First-principles data

PET-OMat-S (machine-learned potential) gives Fe2Pd2Ni5 (space group C2/m) a ΔEf of -0.04 eV atom⁻¹.

DFT (r2SCAN) predicts that a Se dopant on a S site (Se(S)) in 2H-NbS2 (1 in 16) (remark: doubtful: it includes the strain energy of another functional's geometry) has a substitution energy of 0.22 eV.

hybrid DFT (HSE06) predicts that a neutral Pb vacancy (site 4 of 4) in Pb4SnSeTe4 (space group I4mm) (30-atom cell) has a calculated maximum gap around the Fermi energy of 0.817 eV and a calculated energy gap between occupied and unoccupied states of 0.000 eV.

HSE03 predicts that a neutral Ni-on-Co antisite (Ni(Co)) in MoCoNi2Si5 (space group I-4m2) (45-atom cell) has an electronic density of states near the Fermi level (within about 0.4 eV) of 0.318 states/eV per atom.